Computed values

At the rev-vdW-DF2//r2SCAN+rVV10 level, the reaction O(surface) + Cl2(g) → 2 Cl(surface) + 1/2 O2(g) on initially bare amorphous HfO2 surface after substitution of 2 Cl for each of 0.8 O atoms per nm² (periodic surface cell, 1.20 nm² in area) (remark: not checked against measurements; one patch of a glass that a learned potential made) shows a mean ΔE_rxn from zero up to this coverage of -1.80 eV.

At the rev-vdW-DF2//r2SCAN+rVV10 level, the reaction 1/2 F2(g) → F(surface) on F-covered InP(110) at a coverage of 2.7 F atoms/nm², starting from the clean surface (periodic surface cell, 1.47 nm² in area) (remark: r2SCAN+rVV10 missed its lab check on metals; a rebuilt layer, which a real surface needn't reach) shows a mean ΔE_rxn from zero up to this coverage of -3.34 eV and an average ΔE of reaction over the coverage range from 1.4 per nm² to the present coverage of -3.69 eV.

At the rev-vdW-DF2//r2SCAN+rVV10 level, the reaction N(g) → N(surface) on N adsorbed on clean Cu(111), coverage 6.1 nm⁻² (periodic surface cell, 0.66 nm² in area) (remark: r2SCAN+rVV10 missed its lab check; a rebuilt layer, which a real surface needn't reach) shows a mean ΔE_rxn from zero up to this coverage of -3.96 eV.

According to RPBE//r2SCAN+rVV10, the reaction H(g) → H(surface) on initially bare bixbyite In2O3(111), after adsorbing 4.5 H per nm² (1.78 nm² cell) (remark: not checked against measurements; a rebuilt layer, which a real surface needn't reach; electrons probably enter the slab's conduction band, so it's sensitive to the cell and method) has a mean ΔE_rxn from zero up to this coverage of -2.53 eV.

According to r2SCAN+rVV10, the reaction S(g) → S(surface) on initially bare Al(110), after adsorbing 2.2 S per nm² (0.90 nm² cell) (remark: this method missed its lab check) has a mean ΔE_rxn from zero up to this coverage of -5.03 eV.

At the rev-vdW-DF2//r2SCAN+rVV10 level, the reaction 1/2 Cl2(g) → Cl(surface) on silicon (100) surface, initially bare with p(2×2) buckled dimers, with 8.5 × 10¹⁴ Cl atoms/cm² adsorbed (periodic surface cell, 1.18 nm² in area) (remark: r2SCAN+rVV10 missed its lab check on metals; a rebuilt layer, which a real surface needn't reach) shows a mean ΔE_rxn from zero up to this coverage of -2.27 eV and an average ΔE of reaction over the coverage range from 6.8 per nm² to the present coverage of -0.90 eV.

At the (RPA+rSE)@PBEsol//r2SCAN+rVV10 level, the reaction HF(g) → HF(surface, split or whole) on initially bare Si0.5Ge0.5(100), with buckled dimers (p(2×2)), after adsorbing 6.5 HF per nm² (1.23 nm² cell) (remark: r2SCAN+rVV10 missed its lab check on metals; a rebuilt layer, which a real surface needn't reach; one random arrangement of the alloy) shows a mean ΔE_rxn from zero up to this coverage of -2.19 eV.

At the RPBE//r2SCAN+rVV10 level, the reaction NH2(surface) + HF(g) → F(surface) + NH3(g) on AlN(0001) (initially 0.75 ML NH2 + 0.25 ML NH3 filling the Al top sites) with 3.0 F atoms per nm² in place of NH2 (periodic surface cell, 1.00 nm² in area) (remark: not checked against measurements; the polar slab has an unscreened field) shows a mean ΔE_rxn from zero up to this coverage of -1.85 eV and an average ΔE of reaction over the coverage range from 1.0 per nm² to the present coverage of -1.80 eV.

At the RPBE//r2SCAN+rVV10 level, the reaction NH2(surface) + HF(g) → F(surface) + NH3(g) on β-Si3N4(0001) with 6.0 NH2 and 6.0 NH per nm², after replacing 6.0 NH2 per nm² by F (1.50 nm² cell) (remark: not checked against measurements) shows a mean ΔE_rxn from zero up to this coverage of -1.09 eV and an average ΔE of reaction over the coverage range from 4.0 per nm² to the present coverage of -0.98 eV.

According to HSE06//r2SCAN+rVV10, the reaction HF(g) → HF(surface, split or whole) on initially bare anatase TiO2(101), after adsorbing 0.9 HF per nm² (1.16 nm² cell) (remark: not checked against measurements) has a mean ΔE_rxn from zero up to this coverage of -0.98 eV.

At the rev-vdW-DF2//r2SCAN+rVV10 level, the reaction OH(surface) + HBr(g) → Br(surface) + H2O(g) on β-Ga2O3(010) prehydroxylated to 5.8 terminal and 5.8 bridging OH per nm² and then modified by exchanging 8.7 OH per nm² for Br (periodic surface cell, 1.37 nm² in area) (remark: not checked against measurements; a rebuilt layer, which a real surface needn't reach) shows a mean ΔE_rxn from zero up to this coverage of -0.24 eV and an average ΔE of reaction over the coverage range from 5.8 per nm² to the present coverage of 0.17 eV.

According to rev-vdW-DF2//r2SCAN+rVV10, the reaction F(g) → F(surface) on F-covered NiAl(110) at a coverage of 1.1 F atoms/nm², starting from the clean surface (periodic surface cell, 0.92 nm² in area) (remark: r2SCAN+rVV10 missed its lab check) has a mean ΔE_rxn from zero up to this coverage of -4.86 eV.

According to r2SCAN+rVV10, the reaction 1/2 S2(g) → S(surface) on S adsorbed on clean Mo(110), coverage 3.6 nm⁻² (periodic surface cell, 0.84 nm² in area) (remark: this method missed its lab check) has a mean ΔE_rxn from zero up to this coverage of -4.13 eV and an average ΔE of reaction over the coverage range from 1.2 per nm² to the present coverage of -4.20 eV.

According to r2SCAN+rVV10, the reaction 1/2 F2(g) → F(surface) on initially bare Ge(100), with buckled dimers (p(2×2)), after adsorbing 6.3 F per nm² (1.28 nm² cell) (remark: this method missed its lab check on metals) has a mean ΔE_rxn from zero up to this coverage of -3.75 eV and an average ΔE of reaction over the coverage range from 4.7 per nm² to the present coverage of -3.69 eV.

According to rev-vdW-DF2//r2SCAN+rVV10, the reaction 1/2 H2(g) → H(surface) on H-covered RuAl(110) at a coverage of 8.0 H atoms/nm², starting from the clean surface (periodic surface cell, 1.00 nm² in area) (remark: r2SCAN+rVV10 missed its lab check; r2SCAN+rVV10's magnetism here may be an artefact) has a mean ΔE_rxn from zero up to this coverage of -0.71 eV and an average ΔE of reaction over the coverage range from 4.0 per nm² to the present coverage of -0.74 eV.

At the RPBE//r2SCAN+rVV10 level, the reaction O(surface) + F2(g) → 2 F(surface) + 1/2 O2(g) on F-containing a-Al2O3 after O → 2 F exchange at 1.8 O/nm² (rearranged structure) (periodic surface cell, 1.11 nm² in area) (remark: not checked against measurements; a rebuilt layer, which a real surface needn't reach; one patch of a glass that a learned potential made) shows a mean ΔE_rxn from zero up to this coverage of -4.15 eV.

At the RPBE//r2SCAN+rVV10 level, the reaction HF(g) → HF(surface, split or whole) on hydroxylated rutile SnO2(110), with 4.7 terminal OH and 4.7 bridging OH per nm², after adsorbing 3.1 HF per nm² (periodic surface cell, 1.29 nm² in area) (remark: not checked against measurements; sensitive to the slab's thickness) shows a mean ΔE_rxn from zero up to this coverage of -0.72 eV and an average ΔE of reaction over the coverage range from 1.6 per nm² to the present coverage of -0.76 eV.

According to r2SCAN+rVV10, the reaction OH(surface) + HCl(g) → Cl(surface) + H2O(g) on α-cristobalite SiO2(101) with 4.9 single silanols per nm², after replacing 2.5 OH per nm² by Cl (1.63 nm² cell) (remark: not checked against measurements) has a mean ΔE_rxn from zero up to this coverage of 0.18 eV and an average ΔE of reaction over the coverage range from 1.2 per nm² to the present coverage of 0.18 eV.

At the rev-vdW-DF2//r2SCAN+rVV10 level, the reaction H(g) → H(surface) on H adsorbed on clean Ni(111), coverage 1.6 nm⁻² (periodic surface cell, 0.62 nm² in area) (remark: r2SCAN+rVV10 missed its lab check) shows a mean ΔE_rxn from zero up to this coverage of -2.96 eV.

According to rev-vdW-DF2//r2SCAN+rVV10, the reaction Cl(g) → Cl(surface) on initially bare TiN(100), after adsorbing 1.4 Cl per nm² (0.71 nm² cell) (remark: not checked against measurements) has a mean ΔE_rxn from zero up to this coverage of -3.92 eV.

At the RPBE//r2SCAN+rVV10 level, the reaction OH(surface) + 1/2 Cl2(g) → Cl(surface) + 1/2 O2(g) + 1/2 H2(g) on bixbyite Y2O3(111) with 3.1 bridging OH nm⁻², after Cl substitution of 3.1 OH nm⁻² (periodic surface cell, 1.94 nm² in area) (remark: not checked against measurements) shows a mean ΔE_rxn from zero up to this coverage of 0.87 eV.